Within r²SCAN, Sr3Au4 (Immm) is found to have a shortest Au–Au bond length of 2.74 Å and a shortest Sr–Au bond length of 3.18 Å.
Within HSE, K2UAs2O9 (Pmmn) is found to have a calculated smallest direct gap of 4.71 eV, a bandgap calculated with spin–orbit coupling (SOC) of 4.44 eV and a calculated E<sub>g</sub>^dir (with SOC) of 4.44 eV.
La<sub>3</sub>SbN (#194) was studied in r2SCAN+rVV10, where its net magnetization equals 0.050 T and its spin polarization at the Fermi level equals -32 %.
Within r²SCAN, SrZrCu4Al2 (P-6m2) is found to have an unscreened free-carrier plasma energy ħω_p of 3.60 eV, a minimum Drude plasma frequency over polarization directions of 1.83 eV, an energy of the lowest plasmon mode of 13.33 eV, a solar absorptivity of the opaque material of 46 %, a visible light transmission (VLT) through a 10 nm film of 26 % and a spectral width of the hyperbolic regime of 0.12 eV.